Calculated properties

lone bismuth adatom on monolayer MoTe2 | r2SCAN+rVV10 | closest Te separation at the energetically most favourable adsorption site: 3.57 Å | height h at the preferred adsorption site, above the top atom of the clean surface: 2.93 Å | Bader charge at the most stable site: 0.08 e | adatom spin moment magnitude (Hirshfeld) at the preferred adsorption site: 2.37 Bohr magnetons